When As$_{2}$P$_{5}$I$_{3}$ [Cm, No. 8] (at 6 GPa) is calculated with PBE+D3(BJ) (remark: doubtful), the density of states within about 0.2 eV of the Fermi level is 0.327 states/eV per atom. As measured, unstrained FeBr2 (CdI2 type, P-3m1) has an ordered moment of 4.4 μB (for Fe, extrapolated to 0 K). We ran rev-vdW-DF2 on CdI2-type FeBr$_{2}$ (-1% uniaxial strain parallel to [11$\bar{2}$0]) and found that its density of states within about 0.2 eV of the Fermi level is 0.927 states/eV per atom, its mean Fermi velocity is 1.247 10⁵ m/s, its spin polarisation near the Fermi level is -100 %, its largest spin moment on one atom is 3.449 μB, its energy relative to the unstrained cell is 0.446 meV/atom and its uniaxial stress, positive in tension is -0.596 GPa.